Calculated properties

At the r2SCAN+rVV10 level, Ta at the coincidence interface of Rh(111) with two sheets of graphene (one solute atom per 0.81 nm², matched at 13:16 surface cells, rotated by 13.9°, graphene strained by -1.6% and -1.6%) (remark: not checked against measurements; an idealized interface, with no sites tried inside the graphene; the host has moments that may be an artifact) shows a free-surface segregation energy from a substitutional site in bulk Rh (negative if bound) (solute on the graphene fracture surface) of 8.91 eV.
According to DFT (r2SCAN), Zn at the Rh/TaN coincidence phase boundary, (111) plane of Rh against the N-terminated (0001) plane of WC-type TaN (one solute atom per 1.00 nm², matched at 16:13 surface cells, rotated by 13.9°, TaN strained by 1.5% and 1.5%) (remark: not checked against measurements; an idealized interface, with no sites tried inside the TaN; the host has moments that may be an artifact; the fracture surfaces are metastable) has a solute segregation energy to the free TaN fracture surface relative to a substitutional site in bulk Rh (negative if bound) of 0.43 eV.
According to DFT (r2SCAN), Mn at the coincidence interface of Rh(111) with N-terminated TiN(111) (one solute atom per 1.00 nm², matched at 16:13 surface cells, rotated by 13.9°, TiN strained by -0.4% and -0.4%) (remark: not checked against measurements; an idealized interface, with no sites tried inside the TiN; the host has moments that may be an artifact) has a free-surface segregation energy of a solute from a substitutional site in bulk Rh to the Rh fracture surface (negative if bound) of -0.28 eV.